Calculated properties

[r2SCAN+D3(BJ)-ATM] Ac4N2O2BrCl (space group C222) (remark: doubtful: it includes the strain energy of another functional's geometry): enthalpy of mixing ΔH_mix from the I-4m2 end members Ac2NOBr and Ac2NOCl = 1.387 meV/atom